Simulation summary

compound, case, method, remark, activation energy of the vacancy hop relative to W's own (barrier difference less binding) [eV]
Sb on W's site in amorphous W64B20N16, mean over sites, PBEsol on r²SCAN geometries, not checked against measurements; a learned potential made the glass; other atoms move most in some hops; some hops don't start from their lowest state; some hops differ from the host atom's; only 2 sites gave a value; sites were chosen for an easy hop of the host's atom, -1.60